[HSE06 ΔSCF on r2SCAN geometries] InGaZnO₄ in a low-density amorphous state at 4.75 g/cm³, O atom (neighbours Ga at 1.83 Å (which has 4 O), Ga at 1.84 Å (4 O), Zn at 2.03 Å (4 O)), defect-free, quenched sample 2 (remark: not checked against measurements; a learned potential made the glass): core-level O 1s binding-energy shift (relative to its element's mean in the defect-free film) = 0.63 eV